crystal; case; method; remark; monolayer thickness d between the uppermost atoms of the uncoated substrate and of the molecules, neglecting H [Å]
clean aluminum (111) surface; ordered monolayer of the alcohol C12H26O (R-OH → RO* + ½ H2, R = dodecyl), molecules packed at 4.15 per nm², 2 to a cell; rev-vdW-DF2; this kind of calculation missed its lab check; 13.2
bare tetragonal SrTiO3(001), TiO2-ended; ordered monolayer of the sulfonic acid C18H38O3S (R-SO3H → RSO3* + H*, R = octadecyl, H* on a surface anion), 2.2 molecules per nm², 2 per cell; rev-vdW-DF2; this kind of calculation missed its lab check; 12.3
uncovered β-Ga₂O₃ (010) surface; ordered monolayer of the amine C6H7N (R-NH2 → RNH2*, R = phenyl), molecules packed at 1.46 per nm², 1 to a cell; rev-vdW-DF2; this kind of calculation missed its lab check; 4.0